Calculated properties

Within r²SCAN+rVV10, ZrO₂, tetragonal, S.G. P42/nmc, cation sites 6.25% Ge and 6.25% Ce (fully relaxed, single Zr₂₈Ge₂Ce₂O₆₄ SQS) is found to have a mass density ρ of 6.175 g/cm³ and an effective polar vibrational mode frequency of 264 cm⁻¹.
Within ωB97M-V/C-PCM//B3LYP-D4, the aqueous cleavage of the Si-O bond of Si(OH)3-OB(OH)3⁻ (a cluster model of borosilicate glass) by water (helped by NH3) (3 further explicit waters, etchant at 1 mol/L, associative path) (remark: this method missed its lab check) is found to have a reactant-complex free energy at 25 °C, referenced to the free reactants of 26.5 kJ mol⁻¹, a ΔG_TS1 referenced to the separate reactants (Si–O bond making and H transfer, T = 25 °C) of 68.1 kJ mol⁻¹, a free-energy difference at 25 °C (first intermediate, an adduct, minus separated reactants) of 60.5 kJ mol⁻¹, a ΔG(IM2) relative to isolated reactants (adduct, T = 25 °C) of 37.6 kJ mol⁻¹, a relative Gibbs energy of TS3 (Si-O scission, 25 °C, separated reactants = 0) of 41.4 kJ mol⁻¹ and a relative Gibbs energy of the post-reaction complex (25 °C, separated reactants as zero) of 20.4 kJ mol⁻¹.
Ga(C₁₀H₈N₂)(H₂O)₄³⁺ (aq) (octahedral, singlet, ligand bound by 2 ring N; ligand, in any protonation state: 2,2′-bipyridine) was studied in ωB97M-V/SMD//B3LYP-D4 with no outer waters, where its highest occupied molecular orbital (HOMO) energy equals -9.630 eV, its LUMO level (possibly a diffuse orbital) equals -0.801 eV, its solvation energy from a continuum solvent model equals -1675.7 kJ mol⁻¹ and its μ about the COM equals 16.16 D.
Within r2SCAN, Sc on Ta's site in Ta (space group Im-3m) is found to have a QTAIM atomic charge q(Sc) of 1.36 e, a local magnetic moment on Sc of 0 Bohr magnetons, a V_rel of 3.8 Å^3 and a minimum Sc-Ta distance of 2.93 Å.
Within DLPNO-CCSD(T)/CBS//B3LYP-D4 plus ωB97M-V/SMD solvation, the aqueous oxidation of the Si-H bond of Si(OH)3-H by H2O2 with HF (3 further explicit waters, etchant at 1 mol/L, its parts already together, multistep oxidation) (remark: this method missed its lab check) is found to have a reactant-complex free energy at 25 °C, referenced to the free reactants of 25.6 kJ mol⁻¹, a ΔG_TS1 referenced to the separate reactants (Si–O bond making and H transfer, T = 25 °C) of 72.8 kJ mol⁻¹, a Gibbs free energy of the intermediate (adduct) relative to the separated reactants at 25 °C of 69.2 kJ mol⁻¹, a second transition-state free energy at 25 °C for oxygen–hydrogen bond formation with hydrogen transfer and cleavage of the Si–H and O–O bonds, referenced to infinitely separated reactants of 117.6 kJ mol⁻¹ and a relative Gibbs energy of the post-reaction complex (25 °C, separated reactants as zero) of -476.3 kJ mol⁻¹.
Within CCSD(T)//ωB97X-D3(BJ), the gas-phase dissociative ionization e⁻ + BMe2(dmae) → BMe(dmae) + CH3⁺ + 2 e⁻ (dmae: 2-dimethylaminoethoxo) (remark: not checked against measurements) is found to have a 0 K thermochemical threshold energy of 13.92 eV.
Si₃H₈(ad) → SiH₃SiHSiH₃(ad) + H(ad) on RuSi(110) (CsCl prototype, Ru/Si-terminated) with PF₃ precoverage 3.1 nm⁻² (A = 0.97 nm²) was studied in RPBE//rev-vdW-DF2 (remark: an adsorbate has partly split; an adsorbed state may be short-lived), where its reverse barrier referenced to the products adsorbed separately equals 0.52 eV.
Within ωB97X-D3(BJ), the reactant adduct in the vapor-phase protolysis step PtF₆ + H₂O₂ → Pt(OOH)F₅ + HF (total spin 1) is found to have a H-F internuclear distance for the bond formed in going from reactants to products of 1.20 Å and a hydrogen-fluorine bond order from Mayer analysis for the bond that the reaction forms of 0.41.
B on Ge's site next to N on Ge's site in diamond-cubic Ge (space group Fd-3m) (net spin 2 μB at charge -2 and 1 μB at charge -3) was studied in HISS (remark: one charge is never the lowest (negative U); the spin is unsure; it has rearranged away from the named sites; the pair isn't bound at some charges; from an extrapolated curve; such barriers missed their lab check, and real ones can be far lower), where its ΔE_b for hole capture, q = -3 (classical, from potential energy curves along the configuration coordinate) equals 0.48 eV.
Within PBEsol, lanthanum- and tungsten-doped TiO₂ anatase (2 La and 1 W in place of titanium in 8 formula units) (most stable of the configurations tested, unstressed, P1 space group, axes in the ideal anatase setting with a ≤ b) (remark: not checked against measurements; the anatase cell is probably only metastable; the anatase cell is partly reconstructed) is found to have a max. cell-angle deviation from 90° of 11.4 deg.
Within LAK on r²SCAN geometries, an In atom (bonded to 6 O at 2.15 to 2.27 Å) in amorphous phase of In-Ga-Zn-O with 3:1:1 cation stoichiometry (quenched sample no. 5, free of defects) (remark: such values missed their lab check, which had only other elements; a learned potential made the glass) is found to have an indium-115 quadrupolar coupling C_Q of 200 MHz.
Within HISS + transition-state theory with a kT/h prefactor, a near-interface Si-O bond (regular, non-defective) in the SiO₂/Si₀.₇₅Ge₀.₂₅(001) stack, Si₀.₇₅Ge₀.₂₅ strained to Si (0.8 Å into the amorphous SiO2 from interface 1, total charge 0, reaction: Si-O + NH3 → Si-NH2 + H-O) (remark: one path at one site in one model; the bonds that change differ from those named; may include a change elsewhere in the stack; not checked against measurements) is found to have a log10 of the forward rate constant (s⁻¹) from the ZPE-corrected barrier at 125 °C of -18.2, a log10 of the forward rate constant (s⁻¹) from the ZPE-corrected barrier at 400 °C of -5.3, a log10 of the ZPE-corrected reverse rate constant in s⁻¹ at 125 °C of 8.5 and a log10 of the ZPE-corrected reverse rate constant in s⁻¹ at 400 °C of 10.5.
A surface Zn atom (bonded to 3 S, and to Cl of the adsorbate; 0.3 Å below the adsorbate-free surface's top heavy atom) beside intact adsorbed HfCl4 on bare zinc-blende ZnS(110) (coverage 0.82 per nm²) was studied in PBEsol ΔSCF on r²SCAN+rVV10 geometries (remark: its lab check passed, but had no case like this), where its Zn 2p3/2 binding energy shift relative to the substrate peak equals -0.10 eV.
Within LAK on r²SCAN geometries, an O atom (bonded to 3 In; 3.94 Å from the defect) at an O vacancy (charge +2; the missing O was bonded to 2 In and 1 Ga; nearest metals Ga at 2.3 Å, In at 2.5 Å, In at 2.5 Å, Ga at 2.6 Å and In at 2.9 Å) in amorphous indium gallium oxide with an atomic In:Ga ratio of 3:1 (remark: such values missed their lab check; a learned potential made the glass) is found to have a ¹⁷O C_Q of 2.61 MHz.
The point defect Cr_Y in rhombohedral YOF (space group R3̄m) was studied in HSE06, where its shortest Cr–O bond length, q = +3 equals 1.61 Å, its Cr displacement from the ideal lattice site, charge state +3 equals 0.75 Å, its shortest Cr–O bond length, q = +2 equals 1.65 Å, its Cr displacement from the ideal lattice site, charge state +2 equals 0.70 Å, its shortest Cr–O bond length, q = +1 equals 1.77 Å and its Cr displacement from the ideal lattice site, charge state +1 equals 0.60 Å.
the reaction Ni(EtCp)2* → Ni(cyclo[C(CHCH3)CHCHCHCH])(EtCp)* + H* on Ni/Si-terminated NiSi(111) precovered with 7.8 Ni per nm² (A = 1.54 nm²) was studied in rev-vdW-DF2 (remark: this method missed its lab check on clean surfaces' barriers), where its TS energy vs. gas-phase reactant equals -1.80 eV.
An O atom (bonded to 1 In and 3 Ga at 1.85 to 2.50 Å) in amorphous indium gallium oxide with an atomic In:Ga ratio of 1:2 (quenched sample no. 3, free of defects) was studied in LAK on r²SCAN geometries (remark: such values missed their lab check; a learned potential made the glass; the sign means little, as η is near 1), where its ¹⁷O C_Q equals -2.54 MHz.
the reaction Hf(N(CH3)2)Cp(NH)* → HfCp(NH)* + N(CH3)2* on Hf/N-terminated HfN(100) was studied in rev-vdW-DF2, where its transition-state Hf–N bond length for the bond being broken equals 3.47 Å, its imaginary frequency of the transition state (magnitude, rigid slab) equals 154 cm⁻¹, its q_Bader(ads) at the TS equals -0.96 e and its zero-point energy contribution to the forward activation barrier equals -0.06 eV.
Within r²SCAN+rVV10, planar-constrained hexagonal h-GaN with 25% of the cations replaced by Be and 25% by Ge (fully relaxed, single Ga₂₄Be₁₂Ge₁₂N₄₈ SQS) is found to have an effective coordination number of N of 3.1 and an average bond distance of N to its bonded neighbors of 1.833 Å.
Within r²SCAN+rVV10, ZrO₂, tetragonal, S.G. P42/nmc, cation sites 3.12% Al and 3.12% V (fully relaxed, single Zr₃₀AlVO₆₄ SQS) is found to have a mean q_B(Al) of 2.58 e, a mean q_B(Zr) of 2.70 e, a mean q_B(V) of 2.32 e and a mean q_B(O) of -1.34 e.
an isolated Co adatom on Cu(110) under 3% biaxial tensile strain was studied in transition-state theory on PBEsol with r²SCAN+rVV10's prefactor (remark: not checked against measurements; the adatom is metastable, as it's lower once it enters or rearranges the surface; the prefactor is assumed, and may be tenfold off), where its Γ_ex per path for adatom exchange with a surface atom at 25 °C equals 1.1e+06 s⁻¹, its Γ_ex per path for adatom exchange with a surface atom at 100 °C equals 2.1e+07 s⁻¹, its Γ_ex per path for adatom exchange with a surface atom at 250 °C equals 5.8e+08 s⁻¹ and its Γ_ex per path for adatom exchange with a surface atom at 400 °C equals 3.7e+09 s⁻¹.
the formation of Ti₅Si₃(s) + 10 C₆H₆(g) + 3 CH₃NCH₂(g) + 6 H₂(g) from 5 Ti(C₆H₆)₂(g) + 3 SiH₃N(CH₃)₂(g) was studied in rev-vdW-DF2 (remark: this method missed its lab check, putting depositions too far uphill), where its reaction energy from total electronic energies equals -1.78 eV, its thermodynamic driving force as ΔG of reaction at 200 °C, each gas at 1 bar equals -9.09 eV, its thermodynamic driving force as ΔG of reaction at 300 °C, each gas at 1 bar equals -10.48 eV and its thermodynamic driving force as ΔG of reaction at 400 °C, each gas at 1 bar equals -11.87 eV.
Within PBEsol on r²SCAN+rVV10 geometries, a free-standing (001) film of 2 cation layers cut from polar orthorhombic (Pca21) HfO2 (polar axis c, with 2 H2O taken up on each face per 26 Å² cell) (remark: not checked against measurements; it may have no barrier to the lower form; sensitive to the arrangement of H; only metastable) is found to have a vacuum level of the positively polarized surface relative to the negatively polarized surface of -0.32 eV.
Within transition-state theory on PBEsol with r²SCAN+rVV10's prefactor, a single adatom of Ru at a step of type A (square microfacet) on Au(111) (remark: the same calculation in r2SCAN+rVV10 missed its lab check on barriers; the adatom is metastable, as it's lower once it enters or rearranges the surface) is found to have a terrace site-to-site jump frequency per path at 25 °C of 5.7e+09 s⁻¹, a terrace site-to-site jump frequency per path at 100 °C of 1.9e+10 s⁻¹ and a terrace site-to-site jump frequency per path at 250 °C of 7.5e+10 s⁻¹.